## a-InGaZnO4 (cooling rate 270 K/ps), In atom (with a share of the trapped electrons; neighbours O at 2.11, 2.20 and 2.20 Å; nearest metal Zn at 2.87 Å; 3.75 Å from the defect) at an O vacancy holding one H (charge -1; as H on metal; the missing O was bonded to 1 In and 2 Ga; nearest metals Ga at 1.7 Å, Ga at 1.8 Å, In at 2.5 Å, Ga at 3.4 Å and Zn at 3.4 Å)
HSE06 on r2SCAN geometries results
remark: such values missed their lab check, which had only other elements; a learned potential made the glass; metals trap two of the electrons, and in HSE06 such forms are almost never as stable as charge +1; includes a lasting rearrangement of the glass
nuclear quadrupole interaction constant C_Q(¹¹⁵In): -367 MHz
quadrupole asymmetry parameter η: 0.39